Computed values

rigid-ion Morse (force field) run on CaNiSi2O6 in C2/c, -1% uniaxial strain along [001] finished: E_strained − E_unstrained = 0.596 meV/atom, uniaxial stress (+ tensile, − compressive) = -1.714 GPa
PET-OMat-S+D3(BJ) (machine-learned potential) run on CsAuTe in Pmma, under biaxial strain of -1.2% in the (001) plane finished: E_strained − E_unstrained = 0.550 meV/atom, ⟨σ∥⟩ (tension positive) = -0.191 GPa
PBEsol run on SnGe2Si3N8 in Pm, under biaxial strain of +2.4% in the (001) plane finished: E_strained − E_unstrained = 12.36 meV/atom, ⟨σ∥⟩ (tension positive) = 6.879 GPa
CHGNet 0.3.0 (machine-learned potential) run on Ba4Bi3 in I-43d, -1.5% biaxial strain in the (111) plane finished: E_strained − E_unstrained = 1.429 meV/atom, ⟨σ∥⟩ (tension positive) = -0.319 GPa
rigid-ion Morse (force field) run on ordered Mg0.4Zn0.6O in I-4m2, -0.75% uniaxial deformation along [001] finished: E_strained − E_unstrained = 0.078 meV/atom, uniaxial stress (+ tensile, − compressive) = -0.276 GPa
PBE+D3(BJ) run on diamond (carbon), under biaxial strain of -1% in the (001) plane finished: E_strained − E_unstrained = 4.254 meV/atom, ⟨σ∥⟩ (tension positive) = -12.11 GPa
rigid-ion Morse (force field) run on orthorhombic barium titanate, under biaxial strain of +0.75% in the (010) plane (remark: doubtful) finished: E_strained − E_unstrained = 1.525 meV/atom, ⟨σ∥⟩ (tension positive) = 2.523 GPa
PET-MAD-S 1.6 (machine-learned potential) run on WO3 in P4/nmm, +0.8% biaxial strain in the (001) plane finished: E_strained − E_unstrained = 2.172 meV/atom, ⟨σ∥⟩ (tension positive) = 3.114 GPa
SevenNet-0 (machine-learned potential) run on Cu7Zn in P2/m, -0.8% biaxial strain in the (001) plane finished: E_strained − E_unstrained = 0.965 meV/atom, ⟨σ∥⟩ (tension positive) = -1.647 GPa
SevenNet-l3i5 (machine-learned potential) run on 6H-silicon carbide in P6_3mc, under biaxial strain of +1% in the (0001) plane finished: E_strained − E_unstrained = 3.199 meV/atom, ⟨σ∥⟩ (tension positive) = 4.824 GPa
SevenNet-l3i5 (machine-learned potential) run on Mg6ZnO7 in C2/m, under biaxial strain of -1% in the (100) plane finished: E_strained − E_unstrained = 1.974 meV/atom, ⟨σ∥⟩ (tension positive) = -3.293 GPa
MACE-MPA-0 (machine-learned potential) run on Zr3Si3N8 in R3, -3% biaxial strain in the (0001) plane finished: E_strained − E_unstrained = 18.38 meV/atom, ⟨σ∥⟩ (tension positive) = -8.639 GPa
PET-OMAD-S (machine-learned potential) run on LiCuTi4S8 in F-43m, +2% uniaxial deformation along [111] finished: E_strained − E_unstrained = 1.817 meV/atom, uniaxial stress (+ tensile, − compressive) = 1.689 GPa
PBEsol run on Ba3CdF8 in Pm, +2.4% uniaxial strain along [100] finished: E_strained − E_unstrained = 1.478 meV/atom, uniaxial stress (+ tensile, − compressive) = 1.426 GPa
PET-OMat-S (machine-learned potential) run on FeNiB2 in Pmc2_1, +0.8% uniaxial deformation along [010] finished: E_strained − E_unstrained = 0.515 meV/atom, uniaxial stress (+ tensile, − compressive) = 2.620 GPa
PET-OMAD-S (machine-learned potential) run on In4Al2As5Sb in Cm, under biaxial strain of -2% in the (100) plane finished: E_strained − E_unstrained = 7.323 meV/atom, ⟨σ∥⟩ (tension positive) = -2.154 GPa
MEAM (force field) run on MnCoNi6 in P4/mmm, +3% biaxial strain in the (001) plane finished: E_strained − E_unstrained = 12.83 meV/atom, ⟨σ∥⟩ (tension positive) = 5.925 GPa
PET-OMAD-S (machine-learned potential) run on SrBiO2I in Cmcm, -1.5% uniaxial strain along [100], other dimensions held finished: E_strained − E_unstrained = 1.540 meV/atom, uniaxial stress (+ tensile, − compressive) = -1.505 GPa
r²SCAN run on Cu2AlGaO4 in Imm2, +1% biaxial strain in the (001) plane finished: E_strained − E_unstrained = 2.710 meV/atom, ⟨σ∥⟩ (tension positive) = 4.379 GPa
Stillinger-Weber (force field) run on ordered ZnSe0.5Te0.5 in P-4m2, +2% uniaxial deformation along [110] finished: E_strained − E_unstrained = 2.086 meV/atom, uniaxial stress (+ tensile, − compressive) = 1.320 GPa
PBE run on HfPdSi in Pnma, +1.5% shear strain between [001] and [010] finished: E_strained − E_unstrained = 1.132 meV/atom, τ_shear = 1.489 GPa
CHGNet 0.3.0 (machine-learned potential) run on GaAl2Sb2As in Imm2, under biaxial strain of +0.5% in the (001) plane finished: E_strained − E_unstrained = 0.123 meV/atom, ⟨σ∥⟩ (tension positive) = 0.151 GPa
r²SCAN run on Ti3V2N5 in R-3m, +3% uniaxial deformation along [0001] (remark: doubtful) finished: E_strained − E_unstrained = 10.45 meV/atom
MACE-MPA-0 (machine-learned potential) run on YSc3AlN5 in Imm2, biaxially strained by +2.4% in the (010) plane, cell otherwise fixed finished: E_strained − E_unstrained = 18.80 meV/atom, ⟨σ∥⟩ (tension positive) = 10.17 GPa
PBE run on Ce2ZrO6 in P-3m1, under biaxial strain of +0.8% in the (0001) plane finished: E_strained − E_unstrained = 1.073 meV/atom, ⟨σ∥⟩ (tension positive) = 1.909 GPa
PBE+D3(BJ) run on MgI2 in R-3m, +3% biaxial strain in the (0001) plane finished: E_strained − E_unstrained = 10.06 meV/atom, ⟨σ∥⟩ (tension positive) = 1.560 GPa
PET-OMat-S (machine-learned potential) run on InGa2N3 in P63mc, +2% uniaxial strain along [11-20] finished: E_strained − E_unstrained = 3.572 meV/atom, uniaxial stress (+ tensile, − compressive) = 4.265 GPa
r²SCAN run on NbZrCN in P4/mmm, -1% uniaxial deformation along [100] (remark: doubtful: it includes the strain energy of another functional's geometry) finished: E_strained − E_unstrained = 4.306 meV/atom
GFN1-xTB (tight binding) run on B2NP in R3m, under biaxial strain of +2% in the (0001) plane finished: E_strained − E_unstrained = 10.08 meV/atom, ⟨σ∥⟩ (tension positive) = 8.897 GPa
GFN1-xTB (tight binding) run on Ru9Rh in P-6m2, under biaxial strain of +1.2% in the (0001) plane finished: E_strained − E_unstrained = 5.532 meV/atom, ⟨σ∥⟩ (tension positive) = 4.885 GPa
rigid-ion Morse (force field) run on ordered Sn0.5Si0.5O2 in P2_1, under biaxial strain of +1% in the (010) plane (remark: doubtful: it relaxed to a cell whose proportions differ from the given one's by over 8%) finished: E_strained − E_unstrained = 0.383 meV/atom, ⟨σ∥⟩ (tension positive) = 0.390 GPa
LDA run on thallium indium disulfide-II in R-3m, shear strain of +4.5% between the [0001] and [11-20] directions finished: E_strained − E_unstrained = 4.363 meV/atom, τ_shear = 1.353 GPa